Simulation summary

We ran PET-OMat-S (machine-learned potential) on Tl2LiBiCl6 [P4/mmm] and found that its formation energy is -1.30 eV/atom.
We ran PBEsol on Mg14CuFeO16 [P4/mmm] and found that its density of states within about 0.4 eV of the Fermi level is 0.197 states/eV per atom and its largest spin moment on one atom is 3.749 μB.